Calculated properties

[r²SCAN+rVV10] As DB with one Al, one Ga and one In back bond near the Al2O3/As-terminated In0.5Ga0.5As(001) interface, 1.1 Å into the In0.5Ga0.5As from interface 1, the upper As-terminated (001) face of In0.5Ga0.5As against Al2O3, total charge 0, reaction: among the atoms of As• + NH3, a step that breaks As-As and N-H and forms As-H and As-N (remark: one path at one site in one model; not checked against measurements): initial-state energy, E_IS, with the lone neutral dangling bond and NH3 in the gas phase as the energy zero = -0.72 eV, final-state energy relative to the isolated neutral dangling bond and gas-phase NH3 = -0.02 eV
[DFT-HSE06] orthorhombic HfO2 in Pca21, Al–H complex (Al_{Hf}–H_{i}), charge +1, spin 1/2, about C1 symmetry, nucleus: Hf with 7 O at 2.05 to 2.26 Å, 2.13 Å from the atom with the most spin (remark: a lower, rearranged state exists; the electron may be partly the host's own): site spin magnetisation (Voronoi-cell integration) = -0.008 electrons, N_d↑ − N_d↓ in the atom's PAW sphere = -0.008 electrons
[DFT-PBEsol] diffusion of the pair of substitutional O and a vacancy on N sites along the Σ5 (210)[001] symmetric tilt grain boundary in rock-salt TiN (remark: not checked against measurements): [001] migration barrier = 2.40 eV, [1-20] migration barrier = 2.91 eV, lowest-direction migration energy relative to bulk = -0.96 eV, migration barrier in the easiest direction minus the bulk's, plus the segregation energy = -1.33 eV
[PBEsol on HSE06 geometries] hexagonal La2O3, Hf–Hf complex (Hf_{La}–Hf_{La}), charge -1, spin 1/2, about C1 symmetry, nucleus: La with 7 O at 2.29 to 2.66 Å, 6.62 Å from the atom with the most spin (remark: this charge is never the stable one; the cell is far too small for this state): site spin magnetisation (Voronoi-cell integration) = 0.006 electrons
[HSE06-D3(BJ)//r²SCAN+rVV10] clean Si(001)-(2×1) surface with Ge as the topmost atomic layer, neutral As atom on Si's site, 2.36 nm² surface cell (remark: r2SCAN+rVV10 missed its lab check; its electronic state is in doubt; may include the trapping of the dopant's carrier; the reference's carrier lies at the surface, so it depends on that one's depth): segregation energy from layer 9 to layer 2, negative if favorable = -0.60 eV
[DFT-HSE06] near-interface P_Si–H complex in SiO2/Si(001) model 3, 3.4 Å on the silicon side of interface no. 1 (remark: one site in one model; a metastable level; this method missed its lab check): Fermi energy relative to the Si VBM at which charge states +2 and +1 are equally stable = 0.54 eV
[r²SCAN+rVV10 with HSE06 band edges] orthorhombic MoO3, Se-on-O substitution, at the 4c position, 1 × Mo at ⟨d⟩ = 1.67 Å, Δμ = 0 for every species exchanged, relative to its elemental phase (remark: not checked against measurements): ΔH_f (E_F = E_VBM + E_g/2) = 2.50 eV, favoured charge state with the Fermi energy at the middle of the band gap = 4 e
[harmonic transition-state theory on RPBE//rev-vdW-DF2] reaction Ru(C2H5)Cp(CO)2* → Ru(C2H5)Cp(CO)* + CO* on Ru(10-15) precovered with 4.1 C2H5 per nm², surface cell area 1.69 nm² (remark: any barrier to entering the layer is left out; may be too fast, as any rise to the separated fragments isn't counted): log10 of the unblocked reaction probability per gas-surface encounter at 300 °C (no blocking by the layer) = -18.3
[optB86b-vdW on r²SCAN geometries] hexagonal TaN in P-6m2, Sc-on-Ta substitution, chemical-potential range limited by precipitation of the pure elements or by vacancies forming spontaneously, without other compounds as competing phases (remark: not checked against measurements): heat of solution of bulk scandium at the Ta-rich limit = -0.18 eV, heat of solution of bulk scandium at the N-rich limit = -2.85 eV
[DFT-r2SCAN] low-density a-InGaZnO4 model with ρ = 5.24 g·cm⁻³, O atom (bonded to 2 In and 1 Ga; to 2 In, 1 Ga and 1 Zn without the defect; 3.30 Å from the defect) at an O vacancy with one H 3.9 Å away (charge -1; as H on metal; the missing O was bonded to 2 In and 1 Ga; the metals nearest to the vacant site are In at 1.6 Å, In at 2.0 Å, In at 2.9 Å, In at 3.5 Å and Ga at 3.5 Å) (remark: not checked against measurements; a learned potential made the glass; metals trap two of the electrons, and in HSE06 such forms are almost never as stable as charge +1; without the cell's charged background, about 0.2 eV higher per unit of positive charge; with the core hole its sign may differ): O 1s binding energy shift without final-state effects, relative to the O average in the defect-free film = -0.14 eV, initial-state contribution to the O 1s binding energy shift, referenced to the same atom with no defect present = 0.12 eV
[HSE06-D3(BJ) on r²SCAN+rVV10 geometries] antiparallel bilayer of GaSe-type AlS on HfS2 in AbC CbbC stacking, stacking sequence read from the bottom up, capital letters denote anions, lattice-matched by strain (remark: not checked against measurements; sensitive to the layer spacing, which this method didn't relax): energy relative to AbC AccA stacking = 92.36 meV per unit cell
[PBEsol ΔSCF on r²SCAN+rVV10 geometries] amorphous SiO2 with a surface OH density of 4.1 nm⁻², C atom (in C6H16NSi; bonded to 3 H and C; one of 4 alike) of reacted SiH3(NiPr2) (split into C6H16NSi (on O) and H (on Si)), surface concentration Γ = 0.69 nm⁻² (remark: not checked against measurements; one small patch, and a learned potential made the glass; the surface is metastable, as it has a lower form; other products may be lower): C 1s XPS chemical shift referenced to the C atom bonded to C and 3 H in the free SiH3(NiPr2) molecule = -0.23 eV
[DFT-r2SCAN] amorphous InZnO_x (In/Zn = 1/5), O atom (bonded to 4 Zn; to 3 Zn without the defect; 3.35 Å from the defect) at an O vacancy holding one H (charge -1; as H on metal; the missing O was bonded to 1 In and 3 Zn; nearest metals Zn at 1.7 Å, Zn at 1.9 Å, In at 2.1 Å, Zn at 2.6 Å and Zn at 2.9 Å) (remark: such values missed their lab check; a learned potential made the glass; it may ionize in a larger cell; metals trap two of the electrons, and in HSE06 such forms are almost never as stable as charge +1): nuclear quadrupole coupling constant C_Q of ¹⁷O = -2.71 MHz, asymmetry parameter η of the electric field gradient tensor = 0.69
[transition-state theory on r²SCAN+rVV10 with PBEsol's prefactor] Sb monomer on Pd(100) (remark: this method missed its lab check on barriers; the slab's magnetism may be an artefact; the prefactor is assumed, and may be tenfold off): exchange rate per path with a surface atom at 25 °C = 2.6e-05 s⁻¹, exchange rate per path with a surface atom at 100 °C = 0.071 s⁻¹, exchange rate per path with a surface atom at 250 °C = 580 s⁻¹, exchange rate per path with a surface atom at 400 °C = 85000 s⁻¹
[ωB97X-D3(BJ)] gaseous Co(iPr-amd)2⁺, triplet, cation of: bis(N,N'-diisopropylacetamidinato)cobalt: stockholder (Hirshfeld) charge on Co = 0.43 e, least positive Hirshfeld charge on one N,N'-diisopropylacetamidinato ligand = 0.28 e, most positive Hirshfeld charge on one N,N'-diisopropylacetamidinato ligand = 0.29 e, spin population (Hirshfeld) of the cobalt atom = 1.78, lowest Hirshfeld spin population on one N,N'-diisopropylacetamidinato ligand = 0.09, highest Hirshfeld spin population on one N,N'-diisopropylacetamidinato ligand = 0.13
[binary-encounter-Bethe (BEB) theory on G0W0 levels//ωB97X-D3(BJ)] gaseous Al(CF3)3, name: tris(trifluoromethyl)aluminium (remark: this method missed its lab check): maximum of the total ionization cross section σ_ion(E) for electron collisions = 17.0 Å²